DFT results

r2SCAN-D4/SMD//B3LYP-D4 gives the aqueous cleavage of the Si-N bond of Si(NH2)3-NHSiH3 (a cluster model of silicon nitride) by NH2O⁻ (3 further explicit waters, etchant at 1 mol/L, associative path) (remark: this method missed its lab check; ωB97M-V's Si-N barriers are far below those from measured etch rates) a Δ‡G at 25 °C (greatest increase from the reactants or any preceding local minimum) of 56.7 kJ mol⁻¹ and a log10 of the reaction rate per bond in 1/s from the Eyring equation at 25 °C with 1 M etchant of 2.9.

r2SCAN-D4/SMD//B3LYP-D4 predicts that aqueous-phase Ga–O bond scission via O-attack of NH$_2$OH on the Ga$_2$O$_3$ model cluster Ga(OH)$_2$(H$_2$O)-OGa(OH)$_2$(H$_2$O) (with 3 more explicit water molecules and 1 mol dm⁻³ etchant, entering group attaches to the metal first, not the most favourable route found) (remark: this method missed its lab check; the metal has fewer neighbors than in many solids, so may react far more easily than its film; the metal may hold too few waters; ωB97M-V's barriers on metals are below measured ones; forms with a further bridge, which can be much lower, were left out) has a Δ‡G at 25 °C (greatest increase from the reactants or any preceding local minimum) of 39.5 kJ mol⁻¹.

r2SCAN-D4/SMD//B3LYP-D4 predicts that the aqueous cleavage of the Si-O bond of SiF-O at a corner of the cage Si4O6, whose other corners bear H (a cluster model of SiO2) by acid hydrolysis with H3O⁺ (3 further explicit waters, etchant at 1 mol/L, a second alternative to the lowest path found, associative path) (remark: this method missed its lab check; probably too high, as the hydronium must stay beside the bond) has a Δ‡G at 25 °C (greatest increase from the reactants or any preceding local minimum) of 59.9 kJ mol⁻¹.

ωB97M-V/C-PCM//B3LYP-D4 predicts that the reaction in which peroxyacetic acid oxidizes the Ge–Si bond of Ge(OSiH$_3$)$_3$-SiH$_3$, a molecular model of SiGe underneath its native oxide, in water (with 3 extra water molecules treated explicitly, 1 mol L⁻¹ etchant, oxidation via a multistep mechanism) (remark: this method missed its lab check; ωB97M-V's barriers for Ge and SiGe are far above those from measured etch rates) has a Δ‡G at 25 °C (greatest increase from the reactants or any preceding local minimum) of 59.6 kJ mol⁻¹ and a log10 of the reaction rate per bond in 1/s from the Eyring equation at 25 °C with 1 M etchant of 2.4.